First-principles data

Task: estimate the DFT-r2SCAN result for WV7 in R-3m, rhombohedral.
Answer: CIELAB a* − b* -2.6

Task: estimate the DFT-HSE06 result for GeSCl2 in Pnna, orthorhombic.
Answer: computed minimum direct energy gap 4.51 eV